t-HfO2 (101) slab in vacuum (P42/nmc, 6 cation layers), indexed on a 3.6 × 3.6 × 5.2 Å cell, bare, doped with 1 Be for Hf and 1 O vacancy per 45 Å² cell, dopants in the outermost cation layer / r2SCAN+rVV10 (remark: this method missed its lab check; the doped film is only metastable; the doped film is only metastable with the dopants in the middle) / segregation energy from the film's middle (negative if favorable): -2.099 eV per Be